First-principles data

compound, symmetry, case, theory, remark, result
"Ge(100)-(2×1), with one H on each dimer atom", -, "surface Ge atom (bonded to 3 Ge, and to Cl of the adsorbate; 0.1 Å below the adsorbate-free surface's top heavy atom) beside the adsorbed product of the step Ge-H* + BCl3 → Ge-Cl* + BHCl2, coverage 0.78 per nm²", r2SCAN+rVV10, the product may have lower forms, smallest bond length d(Ge–Ge) 2.45 Å; d_max(Ge–Ge) 2.51 Å; Ge–Cl bond length to the adsorbate 2.19 Å
PtAl2, Fm-3m, "Y migration by the vacancy mechanism, on Al's site, paired with a vacancy of Al", PBEsol on r2SCAN geometries, not checked against measurements; activation energies built on it missed their lab check, activation energy for migration in three dimensions 1.04 eV; energy of the highest solute–vacancy exchange transition state above the lowest-energy solute–vacancy pair 0.05 eV
amorphous Ga2O3, -, "O atom (bonded to 3 Ga; 3.54 Å from the defect) at interstitial H (charge -1; as a hydroxyl; nearest metals Ga at 2.4 Å, Ga at 2.6 Å, Ga at 3.0 Å, Ga at 3.4 Å and Ga at 3.4 Å)", DFT (r2SCAN), such values missed their lab check; a learned potential made the glass; metals trap two of the electrons; includes a lasting rearrangement of the glass, ¹⁷O C_Q 5.71 MHz; asymmetry ηQ of the quadrupole coupling tensor 0.37
the reaction Si2Cl6* → 2 SiCl3* on Si-terminated CoSi2(111) precovered with 3.4 (Cp) per nm², -, 1.49 nm² cell, optB88-vdW//rev-vdW-DF2, "the same calculation in rev-vdW-DF2 missed its lab check on clean surfaces' barriers; the layer rearranges into a higher form than its reference, and a lower one may exist; the search may have missed a lower arrangement of the layer; the barrier may be too low, as DFT didn't follow the whole path; DFT didn't follow the whole path", reaction barrier measured from the adsorbed reactant 2.98 eV; transition-state energy relative to the gas-phase reactant 2.19 eV
"hydroxylated α-Al2O3(0001), with 15.3 bridging OH per nm²", -, "reaction O-H* + Ti(OMe)4 → O-Ti(OMe)3* + MeOH (first ligand exchange), A_cell = 1.37 nm²", transition-state theory on HSE06-D3(BJ)//r2SCAN+rVV10, r2SCAN+rVV10 missed its lab check on barriers; a higher saddle may lie on the way, log10 of the rate constant (s⁻¹) for reaction from the adsorbed state at 100 °C 4.2; log10 of the rate constant (s⁻¹) for reaction from the adsorbed state at 200 °C 5.8; log10 of the rate constant (s⁻¹) for reaction from the adsorbed state at 300 °C 6.9; log10 of the rate constant (s⁻¹) for reaction from the adsorbed state at 400 °C 7.7
"clean NiSi(010) (Pnma setting, b the shortest axis)", -, "surface Ni atom (bonded to 4 Si, and to Ti of the adsorbate; 0.1 Å below the adsorbate-free surface's top heavy atom) beside intact adsorbed Ti(OMe)4, surface coverage 0.89 nm⁻²", PBEsol ΔSCF on r2SCAN+rVV10 geometries, "its lab check passed, but had no case like this; the thin slab distorts; the surface is metastable, as it has a lower form; partly dissociated, with a bond stretched by over 18%; its calibration, in a metal, may not carry over", "Ni 2p3/2 binding energy (referenced to the Fermi level, calibrated to one measured line) 853.40 eV"
ferroelectric orthorhombic hafnium oxide, -, "Ta incorporated on the Hf sublattice, charge -2, spin 1/2, about C1 symmetry, nucleus: Hf with 7 O at 2.05 to 2.44 Å, 3.09 Å from the atom with the most spin", PBEsol on HSE06 geometries, hardly checked against measurements for such a metal; this charge is never the stable one; the electron may be partly the host's own; the isotropic part lacks core polarization, isotropic hyperfine coupling constant of ¹⁷⁷Hf 26.3 MHz; axial part (A∥ − A_iso)/2 of the ¹⁷⁷Hf hyperfine tensor 4.48 MHz
"substrate-free Hf0.5Zr0.5O2 film with a thickness of 6 cation layers, cut parallel to the (100) plane of the polar Pca21 crystal", -, "polarization along c, alternating Hf and Zr planes, 2 O per 26 Å² cell on each surface replaced by 2 F each", LDA on r2SCAN+rVV10 geometries, not checked against measurements; the bare film is only metastable, "energy of the exchange reaction between the bare film and HF, evolving H2O, per O replaced by 2 F (negative if exothermic) -2.368 eV"
an O vacancy near the interface of amorphous Y2O3 on amorphous SiO2, -, "5.6 Å into the amorphous SiO2 from interface 1, at a site bonded to 2 Si", hybrid DFT (HSE06), one site in one model; includes a wider rearrangement of the stack; an unsure charge correction; this method missed its lab check; includes rebonding, mass-weighted structural difference between the equilibrium geometries in charge states +2 and 0 19.9 amu^½ Å
beta-silicon nitride, -, "Si-C pair (Si_N–C_N), charge +1, spin 1/2, on the N site with 3 Si at a mean 1.73 Å and the N site with 3 Si at a mean 1.73 Å, about C1 symmetry, nucleus: C with 4 Si at 1.86 to 1.88 Å, part of the defect, 1.88 Å from the atom with the most spin", hybrid DFT (HSE06), this charge is never the stable one, smallest-magnitude principal component of the carbon-13 HFC tensor -2.22 MHz; ¹³C hyperfine tensor eigenvalue with the second-largest absolute value -4.78 MHz; A(¹³C) principal value (largest in magnitude) -4.98 MHz; core polarisation term of the ¹³C isotropic HFCC 0.16 MHz
a-InGaZnO (In:Ga:Zn = 3:1:2), -, "O atom (bonded to 3 In and 1 Ga; 3.10 Å from the defect) at an O vacancy (charge 0; the missing O was bonded to 1 In and 2 Zn; nearest metals Zn at 1.7 Å, Zn at 1.8 Å, In at 1.8 Å, In at 3.2 Å and Ga at 3.5 Å)", LAK on r2SCAN geometries, such values missed their lab check; a learned potential made the glass, ¹⁷O C_Q 2.66 MHz
polar orthorhombic (Pca21) Hf0.5Zr0.5O2 with Sr on 3.12% of the cation sites and compensating vacancies on 1.56% of the O sites, -, "(001) film at +1% biaxial strain, one quasi-random Zr16Hf15SrO63 cell, uniform polarization reversal through the tetragonal structure", DFT (LDA), the same calculation in r2SCAN+rVV10 missed its lab check; real films switch at far lower fields, "forward intrinsic coercive field (maximum-slope estimate from the switching path) 10.9 MV/cm; intrinsic coercive field from max. dE/dP along the path, backward switching 7.9 MV/cm"